DFT results

r2SCAN meta-GGA run on diamond-cubic Ge in Fd-3m, Al on Ge's site next to N on Ge's site, at the measured lattice, charge 0, atom: Ge with 3 Ge at 2.44 to 2.48 Å and 1 Al at 2.51 Å, 2.5 Å from the defect finished: Bader charge of Ge (ground state) = -0.45 e, change in the Bader charge of Ge (from the perfect crystal) = -0.45 e